compound; space group; theory; result
NbMo2SiN2; P4mm; r²SCAN; volume per atom 12 Å3/atom
MnCoIn; I4mm; GGA-PBEsol; lowest zone-centre optic mode frequency (negative when imaginary) 151.9 1/cm